Computed values

1. β-trisilicon tetranitride, nitrogen–silicon divacancy (V_N–V_Si), N site type: 3 × Si at mean 1.73 Å, spin polarization 1 μB at q = -2 and 0 μB at q = -3: DD-r2SCAN (remark: one charge is never the lowest (negative U); from an extrapolated curve; such barriers missed their lab check, and real ones can be far lower) classical activation energy for hole capture at charge -3, from the CC diagram 1.96 eV
2. monoclinic HfO2 in P21/c, As on O's site, on the O site with 4 Hf neighbours at a mean 2.20 Å, net spin 0 μB at charge +3 and 1 μB at charge +2, in a metastable form at charge +2: DFT (r2SCAN) (remark: it has rearranged away from the named sites; one charge is never the lowest (negative U); from an extrapolated curve; such barriers missed their lab check, and real ones can be far lower) classical activation energy for electron capture at charge +3, from the CC diagram 0.01 eV, Marcus electron-capture barrier, q = +3 0.00 eV
3. alpha-quartz silicon(IV) oxide, Cd incorporated on the Si sublattice (Cd_Si), total magnetization (μB): 4 for q = +2, 3 for q = +1, metastable minimum for q = +1: DFT (r2SCAN) (remark: the same atoms are lower as another defect; the spin is unsure; one charge would lose its carrier to a band; such barriers missed their lab check, and real ones can be far lower) classical activation energy for hole capture at charge +1, from the CC diagram 0.64 eV
4. InGaZnO4 (indium gallium zinc oxide) in P2/m, Si-vacancy pair (Si_Ga–V_O), ordered cation arrangement, at the O site with 2 Ga and 2 Zn nearest neighbours, mean distance 1.99 Å, net magnetization 1 μB in charge state +2 and 0 μB in charge state +1, metastable structure in charge state +2: DFT (r2SCAN) (remark: one charge is never the lowest (negative U); the pair isn't bound at some charges; such barriers missed their lab check, and real ones can be far lower) classical activation energy for electron capture at charge +2, from the CC diagram 0.00 eV, Marcus electron-capture barrier, q = +2 0.00 eV, classical activation energy for hole capture at charge +1, from the CC diagram 0.05 eV, nonradiative hole capture barrier in the Marcus approximation, charge state +1 before capture 0.04 eV
5. wurtzite gallium mononitride, Pd incorporated on the Ga sublattice (Pd_Ga), N↑ − N↓ equivalent to 3 μB at q = 0 and 2 μB at q = -1: DD-r2SCAN (remark: from an extrapolated curve; such barriers missed their lab check, and real ones can be far lower) classical activation energy for electron capture at charge 0, from the CC diagram 0.45 eV
6. 4H-SiC in P63mc, Ga on Si's site next to a vacancy of C, on the hexagonal site of Si and the quasi-cubic site of C, net spin 0 μB at charge +1 and 1 μB at charge 0: hybrid DFT (HSE06) (remark: from an extrapolated curve; such barriers missed their lab check, and real ones can be far lower) classical activation energy for electron capture at charge +1, from the CC diagram 0.22 eV
7. diamond cubic elemental silicon, Ga-Pt pair (Ga_Si–Pt_Si), N↑ − N↓ equivalent to 0 μB at q = +1 and 1 μB at q = 0: DD-r2SCAN (remark: from an extrapolated curve; such barriers missed their lab check, and real ones can be far lower) classical activation energy for electron capture at charge +1, from the CC diagram 0.77 eV, classical activation energy for hole capture at charge 0, from the CC diagram 0.26 eV
8. cubic gallium monoarsenide, Ru incorporated on the Ga sublattice (Ru_Ga), N↑ − N↓ equivalent to 1 μB at q = 0 and 2 μB at q = -1: DFT (r2SCAN) (remark: the spin is unsure; from an extrapolated curve; such barriers missed their lab check, and real ones can be far lower) classical activation energy for hole capture at charge -1, from the CC diagram 1.20 eV
9. zinc-blende SiGe in F-43m, Re on Si's site, an ordered alloy, net spin 1 μB at charge 0 and 0 μB at charge -1: DD-r2SCAN (remark: such barriers missed their lab check, and real ones can be far lower) classical activation energy for electron capture at charge 0, from the CC diagram 1.87 eV, Marcus electron-capture barrier, q = 0 2.12 eV, nonradiative hole capture barrier in the Marcus approximation, charge state -1 before capture 0.79 eV
10. β-gallia, Mg incorporated on the Ga sublattice (Mg_Ga), Ga site type: 6 × O at mean 2.00 Å, spin polarization 1 μB at q = 0 and 0 μB at q = -1: HISS (remark: this level is far from its measurements; such barriers missed their lab check, and real ones can be far lower) classical activation energy for electron capture at charge 0, from the CC diagram 0.97 eV, Marcus electron-capture barrier, q = 0 1.08 eV
11. m-zirconium oxide, Ge incorporated on the Zr sublattice (Ge_Zr), N↑ − N↓ equivalent to 0 μB at q = 0 and 1 μB at q = -1: HISS (remark: one charge is never the lowest (negative U); from an extrapolated curve; such barriers missed their lab check, and real ones can be far lower) classical activation energy for electron capture at charge 0, from the CC diagram 0.07 eV, Marcus electron-capture barrier, q = 0 0.04 eV